First-principles data

[DFT (r2SCAN)] Cu3AsSe2S2 (Fmm2, orthorhombic): mean Bader effective charge Q_B of Cu = 0.51 e, mean Bader effective charge Q_B of As = 0.76 e, mean Bader effective charge Q_B of Se = -0.47 e, mean Bader effective charge Q_B of S = -0.67 e
[DFT (r2SCAN)] BaCuPo2O7 (Ama2, orthorhombic): effective mass of electrons along the crystallographic a axis = 0.88 m_0, effective electron mass in the c direction = 2.1 m_0, electron effective mass along the b axis = 11 m_0
[DFT (r2SCAN)] Ca4Ni3(CN)2C (C2/m): volume-specific absorption cross-section σ_abs/V of a small sphere in H₂O (400–700 nm) = 23 μm²/μm³, volume-specific absorption cross-section σ_abs/V of a small sphere in H₂O (700–1350 nm) = 5.7 μm²/μm³
[DFT (r2SCAN)] Y2Cu2Au (P4/mbm, tetragonal): spectral width of the hyperbolic regime = 0.00 eV, average interband ε₂ between 800 and 2500 nm = 34